Calculated properties

At the HSE06 level, Zr8Ru3Zn (No. 123) shows a C33 of 187.0 GPa, a C44 of 72.55 GPa, a ν_VRH of 0.284, a polycrystalline longitudinal elastic wave velocity vl of 5.350 km s⁻¹, a transverse acoustic velocity vT in polycrystalline form of 2.940 km s⁻¹ and a Debye temperature from elastic constants of 363.3 K.
At the PBEsol level, Ti4Mo (No. 166) shows a C33 of 229.6 GPa, a C44 of 35.46 GPa, a ν_VRH of 0.356, a polycrystalline longitudinal elastic wave velocity vl of 5.738 km s⁻¹, a transverse acoustic velocity vT in polycrystalline form of 2.713 km s⁻¹ and a Debye temperature from elastic constants of 359.5 K. Experimentally, Ti0.8Mo0.2 (alloy, bcc (β), Im-3m) has a Debye temperature of 305 K (calorimetric, low-temperature specific heat).
According to PBEsol, BaHOBr (No. 186) (at the lattice parameters of SrHOBr) has a C33 of 102.5 GPa, a C44 of 11.56 GPa, a ν_VRH of 0.408, a polycrystalline longitudinal elastic wave velocity vl of 3.819 km s⁻¹, a transverse acoustic velocity vT in polycrystalline form of 1.506 km s⁻¹ and a Debye temperature from elastic constants of 188.5 K.
At the HSE06 level, YTiMoIr2 (No. 119) shows a C33 of 272.2 GPa, a C44 of 57.09 GPa, a ν_VRH of 0.345, a polycrystalline longitudinal elastic wave velocity vl of 4.994 km s⁻¹, a transverse acoustic velocity vT in polycrystalline form of 2.428 km s⁻¹ and a Debye temperature from elastic constants of 304.3 K.
According to r2SCAN, RuCo3Al4 (No. 123) has a C33 of 364.5 GPa, a C44 of 149.6 GPa, a ν_VRH of 0.224, a polycrystalline longitudinal elastic wave velocity vl of 7.522 km s⁻¹, a transverse acoustic velocity vT in polycrystalline form of 4.487 km s⁻¹ and a Debye temperature from elastic constants of 649.5 K.
At the PBEsol level, LuCu2Al3 (No. 191) shows a C33 of 230.8 GPa, a C44 of 82.35 GPa, a ν_VRH of 0.215, a polycrystalline longitudinal elastic wave velocity vl of 5.640 km s⁻¹, a transverse acoustic velocity vT in polycrystalline form of 3.400 km s⁻¹ and a Debye temperature from elastic constants of 445.9 K.
According to PBEsol, BaRu2SbP (No. 107) (at the lattice parameters of BaRu2AsP) has a C33 of 93.83 GPa, a C44 of 57.64 GPa, a ν_VRH of 0.300, a polycrystalline longitudinal elastic wave velocity vl of 4.613 km s⁻¹, a transverse acoustic velocity vT in polycrystalline form of 2.468 km s⁻¹ and a Debye temperature from elastic constants of 302.6 K.
According to r2SCAN, Mg2Y3Al (P-3m1) has a C33 of 125.7 GPa, a C44 of 30.20 GPa, a ν_VRH of 0.223, a polycrystalline longitudinal elastic wave velocity vl of 5.205 km s⁻¹, a transverse acoustic velocity vT in polycrystalline form of 3.109 km s⁻¹ and a Debye temperature from elastic constants of 346.0 K.